PdRuLa2 (Amm2, no. 38) / GGA-PBEsol / bulk modulus K: 75 GPa
Zn2SrP4 (I4/mmm, no. 139) / PET-MAD-S 1.6 (machine-learned potential) / heat of formation: -0.32 eV per atom
Al2Sc2AsS3 (Imm2, no. 44) / optB86b-vdW / calculated band gap Eg: 0.00 eV
MoAs2 (C2/m), -1.6% biaxial strain in the (001) plane / HSE / calculated band gap Eg: 0.00 eV [observed: unstrained MoAs2 (C2/m): band gap = 0 eV (a metal, no gap)]
CdCu4Ca (F-43m, no. 216) / HSE / calculated band gap Eg: 0.00 eV
ordered MgS0.6Se0.4 (I-4m2, no. 119) / r²SCAN / heat of formation: -1.58 eV per atom
ordered In0.25Al0.75Sb0.25As0.75 (P3m1, no. 156) / LC-ωPBE / calculated band gap Eg: 5.60 eV
AlGaBSb3 (Cm, no. 8) / HSE / average volume per atom: 25.3 A^3/atom
Li2SiSe3 (Cc, no. 9) / DFT-LDA (remark: doubtful) / harmonic mean of the directional hole effective masses: 0.643 m_e
Pt2Te2Cl3F (P1, no. 1) / rVV10 (remark: doubtful) / harmonic mean of the directional hole effective masses: 1.117 m_e
ordered In0.2Ga0.8N (Imm2, no. 44) / r²SCAN (remark: doubtful) / harmonic mean of the directional hole effective masses: 0.388 m_e
Pd5YGe (P4/mmm, no. 123) / r²SCAN / basal-plane resistivity due to electron-phonon scattering at 300 K: 5.966 micro-ohm cm / phonon resistivity ρph parallel to c at T = 300 K: 6.851 micro-ohm cm / total EPC strength λ: 0.079 / electron mean free path λ (300 K): 46.02 nm